DFT results

[DFT-r2SCAN] Si vacancy close to the SiO2/strained Si0.75Ge0.25(001) interface (in-plane lattice constant of Si), 3.5 Å deep in Si0.75Ge0.25, measured from interface 1 (remark: one site in one model; one charge is only metastable; a nearby site is lower; a lower state of another sort isn't counted; includes a wider rearrangement of the stack; the same calculation in HSE06 missed its lab check): transition level above valence band of Si0.75Ge0.25 (+1/0) = -0.46 eV